1. PtAu3 [C2/m]: r²SCAN 400–700 nm absorption cross section per volume of a sphere in water in the small-particle limit 21 μm²/μm³, 700–1350 nm absorption cross section per volume of a sphere in water in the small-particle limit 4.5 μm²/μm³
2. HfPtZn [#189]: r²SCAN L* 78, CIE a* -4, CIELAB b* (+ yellow, − blue) 0.00, metric chroma C*_ab 4
3. MnZrTe3 [#11]: r²SCAN+rVV10 abs(C_Q) for Zr 22.3 MHz, highest nuclear quadrupole resonance frequency of zirconium 6.32 MHz
4. CuTeSe2 [#8]: r²SCAN+rVV10 formation enthalpy -0.01 eV per atom
5. V5W3O20 [P-1]: HSE06 computed energy gap 1.84 eV
6. CaLaPd2Ge4 [#38]: r²SCAN spectral width of the hyperbolic regime 0.00 eV, absorptive part ε_2 of the interband dielectric function averaged from 800 to 2500 nm 27
7. uranium tetraboride (UB4) [#127]: r²SCAN interband ε_2 at 0.5 eV 33, interband ε_2 at 0.75 eV 52, interband ε_2 at 1 eV 45, interband ε_2 at 1.25 eV 38, interband ε_2 at 1.5 eV 27, interband ε_2 at 2 eV 17
8. CmTe2 [#129]: r²SCAN+rVV10 computed E_gap with SO coupling 0.00 eV
9. Cs2EuV4O12 [P4/mmm]: r²SCAN net magnetization 0.37 μB per atom
10. Ba3Zn2Sb2As2 [C2/m]: r²SCAN+rVV10 occupation n_5p per Ba atom 6.0, Ba 5p-band center vs. E_F (occupied states) -13.77 eV, occupation n_3d per Zn atom 10, Zn 3d-band center vs. E_F (occupied states) -7.36 eV, occupation n_5s per Sb atom 1.7, Sb 5s-band center vs. E_F (occupied states) -9.19 eV
11. Tl2CuUBr8 [#10]: HSE06 magnitude of the largest U magnetic moment within atomic spheres 1.22 Bohr magnetons
12. Y2CTe [R3m]: HSE06 computed energy gap 0.16 eV
13. V4Ru4Rh5 [#87]: r²SCAN first-neighbor distance r(V–Ru) 2.58 Å, first-neighbor distance r(V–Rh) 2.59 Å, first-neighbor distance r(Ru–Rh) 2.63 Å
14. CaMg14FeO16 [#47]: r²SCAN+U avg. Bader vol. (Ca) 9.7 Å3, avg. Bader vol. (Mg) 4.6 Å3, avg. Bader vol. (Fe) 8.9 Å3, avg. Bader vol. (O) 14.2 Å3
15. Fr4AgBr3 [#65]: HSE06 computed E_g^dir 2.64 eV, computed E_gap with SO coupling 2.31 eV, computed minimum vertical band gap in the presence of SOC 2.60 eV
16. La4Ni5Cu2 [#10]: r²SCAN (ρλ)_max (worst transport axis) 29.9 ×10⁻¹⁶ Ω m²